Crystal, Space group, Case, Functional, Remark, Result
amorphous SiO₂ surface with an OH density of 4.1 nm⁻², -, "tetrakis(dimethylamido)hafnium adsorbed on a full inhibitor layer of 1,2,4-triazole (bound by triazole + OH* → C2H2N3* + H2O; 3.4 per nm²), less one molecule per cell,, 1.45 nm² supercell", ωB97M-V//r2SCAN+rVV10, not checked against measurements; one patch of a glass that a learned potential made; the slab has a lower form, molecular ΔE_ads (negative for binding) -1.30 eV
gas-phase dissociation SnCl3(OiPr) → SnCl2(OiPr) + Cl, -, -, ωB97M-V//ωB97X-D3(BJ), not checked against measurements, "bond strength (BDE, 0 K) 3.61 eV"
"substrate-free HfO₂ film 5 cation layers thick, cut parallel to the (1̄11) plane of the monoclinic P21/c crystal", -, "O → 2 F substitution, 2 per 44 Å² on each side", one-shot HSE06 on r2SCAN+rVV10 orbitals and geometries, not checked against measurements; the k-mesh can miss a band edge, depth of the bulk conduction band minimum below the mean vacuum level of the two faces 3.30 eV
silicon, -, "Na at an interstitial site, defect charge of +1", r²SCAN, -, Na self-force constant (same in all directions) 8.9 eV/Å²
gas-phase oxidative addition Rh(C2H4)Cp + SiH2Cl2 → RhH(SiHCl2)(C2H4)Cp, -, -, ωB97X-D3(BJ), -, Hirshfeld (stockholder) charge of rhodium in the product 0.29 e
nickel monoaluminide, Pm3̄m, "substitutional Ti on the Al sublattice at an anti-phase boundary on (112), R = 1/2[111̄]", r²SCAN, -, titanium Bader net charge at the nearest site to the fault plane 1.30 e; nearest-neighbour distance of Ti at the site closest to the fault plane 2.446 Å; QTAIM charge of Ti at a site remote from the fault 1.41 e; shortest bond length of Ti in the bulk-like region away from the fault 2.483 Å; ΔV_rel at a site remote from the fault plane 3.5 Å³
gallium nitride, -, "defect pair of a N-site vacancy and a Ga-site vacancy, charge +2, spin 1, about Cs symmetry, nucleus: N with 3 Ga at 1.87 to 1.89 Å, 3.39 Å from the atom with the most spin", HSE, -, isotropic hyperfine parameter A_iso of ¹⁴N 10.9 MHz; axial part b of the ¹⁴N hyperfine interaction (A∥ = a_iso + 2b) 3.46 MHz; ¹⁴N quadrupole coupling constant e²qQ/h -0.77 MHz; electric field gradient asymmetry parameter 0.23; spin-up minus spin-down electron count in the atom's Voronoi cell 0.142 electrons; s contribution to the site's PAW-sphere spin magnetisation 0.009 electrons
adsorbate-free Si₀.₅Ge₀.₅(001)-(2×1) with its in-plane lattice constrained to that of Si (−2.0%), -, "reaction SiH2Cl2(g) → SiHCl2* + H* (dissociative adsorption) at the two atoms of one dimer (bare Si and bare Si), 2.36 nm² surface cell", rev-vdW-DF2//r2SCAN+rVV10, not checked against measurements; one random arrangement of the alloy, "reactant adsorption energy (negative if bound) -0.44 eV; reaction energy ΔE, separated reactants → product -2.06 eV"
Mo(110) (clean surface), -, "reaction Mo(PhEt)2 → Mo(PhEt)* + PhEt* (Mo(PhEt)2 = bis(ethylbenzene)molybdenum) at a full inhibitor layer of 3-hexyne (bound by hexyne → C6H9* + ½ H2; 3.3 per nm²), 1.54 nm² supercell", rev-vdW-DF2//r2SCAN+rVV10, "not checked against measurements; a structure isn't fully relaxed; a surface atom is drawn up, over an unknown barrier; from a constrained structure, not a true saddle; its electronic state is in doubt; the inhibitors move aside, over an unknown barrier", "apparent barrier (transition state vs. separated reactants) 8.11 eV; shift of the transition-state energy by the inhibitor, inhibited less uninhibited surface, each at its best site 11.01 eV"
gaseous SiS2, -, name: silicon disulfide, binary-encounter-Bethe (BEB) theory on Hartree-Fock orbitals with an ωB97M-V threshold, not checked against measurements, electron energy at which the ionization cross section peaks 59 eV
NbZn₂ Laves phase, -, r2SCAN lattice parameters and atomic positions, LAK, -, "ballistic-limit conductance per cross-sectional area, current crossing the (0001) plane 0.268 ×10¹⁵ S/m²; ballistic-limit conductance per cross-sectional area, current crossing the (101̄0) plane 0.245 ×10¹⁵ S/m²; ballistic-limit conductance per cross-sectional area, current crossing the (112̄0) plane 0.249 ×10¹⁵ S/m²; ballistic-limit conductance per cross-sectional area, current crossing the (101̄1) plane 0.246 ×10¹⁵ S/m²"
scandium nitride, Fm3̄m, 1/2[11̄0](110) slip, r²SCAN, -, magnitude of the slip vector 3.180 Å